First-principles data

Q: What does r2SCAN+U+rVV10 give for CsMo2I2Br5 [No. 122]?
A: The heat of formation is -0.97 eV/atom.

Task: estimate the r²SCAN result for RbInPb [P4/nmm].
Answer: heat of formation -0.30 eV/atom